Calculated properties

| compound | method | remark | hopping rate per path in the second easiest direction at 25 °C [s⁻¹] | hopping rate per path in the second easiest direction at 100 °C [s⁻¹] | hopping rate per path in the second easiest direction at 250 °C [s⁻¹] | hopping rate per path in the second easiest direction at 400 °C [s⁻¹] |
|---|---|---|---|---|---|---|
| a single Al adatom on Cu(110) | transition-state theory on r²SCAN+rVV10 | this method missed its lab check on barriers | 4.2e-07 | 0.0030 | 74 | 20000 |
| a single Sn adatom on W(211) | transition-state theory on PBEsol | the same calculation in r2SCAN+rVV10 missed its lab check on barriers | 6.6e-15 | 1.5e-09 | 0.0018 | 4.3 |
| a single In adatom on bare wurtzite ZnO(10-10) | transition-state theory on HSE06//r²SCAN+rVV10 with r²SCAN+rVV10's prefactor | the same calculation in r2SCAN+rVV10 missed its lab check on barriers; the program warned about an electronic state | 1.4e-11 | 6.6e-07 | 0.14 | 120 |